First-principles data

We ran r²SCAN+rVV10 on ZrSb2 (zirconium diantimonide) (P4/nmm, #129) and found that its hyperbolic window width ΔE is 0.00 eV, its CIE 1976 a,b chroma is 3, its color coordinate L* is 80, its redness (a*) is 0.00, its CIELAB b* is 3 and its lowest principal plasma energy is 2.15 eV.